Computed values

The (11-20) face of Sr2Ca4La in P3m1, trigonal (3.9 Å thick film) was studied in DFT-HSE06, where its electronic density of states near the Fermi level (within about 0.2 eV) equals 1.393 states/eV per atom. Within DFT-PBEsol, the (100) face of ZrMnPt2 in I4/mmm, tetragonal (12.0 Å thick film) is found to have a surface formation energy of 2.20 J/m². The (010) face of In2B2PAs3 in Cm, monoclinic (9.3 Å thick film) was studied in SCAN+rVV10, where its calculated lowest direct band-gap energy E_dir equals 0.692 eV. Na substituting for V (7-fold site) in V5S4 in I4/m (1 in 15) was studied in DFT-PBEsol (remark: doubtful: the average over energy may be far from the value at the Fermi level itself, and can even change the other way), where its electronic density of states near the Fermi level (within about 0.4 eV) equals 0.598 states/eV per atom. Within r2SCAN+rVV10, Fe substituting for Nb in a sheet of NbTe2 (1 in 12) (remark: doubtful: it includes the strain energy of another functional's geometry) is found to have a substitution energy of 0.83 eV. Within DFT-r2SCAN, the (10-10) face of NiCuSb2 in P-3m1, trigonal (10.5 Å thick film) is found to have a work function Φ of 4.59 eV. Within r2SCAN+SOC, Zr substituting for Y in YPdZn4 in F-43m, cubic (on 1 of 4 sublattice sites) is found to have a substitution energy of 0.70 eV. Within DFT (LDA), Mg substituting for Al in In2AlSb3 in P1 (1 in 6) is found to have an electronic density of states near the Fermi level (within about 0.4 eV) of 0.399 states/eV per atom. Ca3Pd9B2Ge in P-3m1, trigonal was studied in DFT-r2SCAN, where its electronic density of states near the Fermi level (within about 0.4 eV) equals 0.323 states/eV per atom. Within r2SCAN+D3(BJ), a neutral missing Zn atom (site 2 of 5) in ordered Mg0.125Cd0.25Zn0.625O in Pm, monoclinic (32 atoms per supercell, pure elements as reference) (remark: doubtful: it includes the strain energy of another functional's geometry) is found to have a formation enthalpy of 6.02 eV. Within DFT-HSE06, the (001) surface of NiGaO3 in R-3 (8.8 Å film) is found to have a magnetic moment of 0.20 μB/atom. The (001) surface of AgAl in Fd-3m (8.0 Å film) was studied in r2SCAN+D4, where its work function Φ equals 4.37 eV. Within WC, the (100) face of TaRhNiZn in I-4m2, tetragonal (7.7 Å thick film) is found to have a calculated bandgap energy of 0.00 eV. Within DFT-HSE06, a (11-20) film of HgGeS (ca. 9 Å thick) (remark: doubtful: this k-mesh is coarse for a metal) is found to have an ionisation energy of 5.09 eV. Within DFT-r2SCAN, ScHfTaO6 in P42nm is found to have a mh* (harmonic average over directions) of 2.076 mₑ. Nb substituting for Zr (site 2 of 2) in ZrMoN2 in R-3, rhombohedral (on 1 of 12 sublattice sites) was studied in r2SCAN+SOC, where its electronic density of states near the Fermi level (within about 0.4 eV) equals 0.311 states/eV per atom.